First-principles data

formula & space group & method & calculated bandgap [eV] \\
\hline
In2Ga5P4As3 & Cm & HSE & 1.45 \\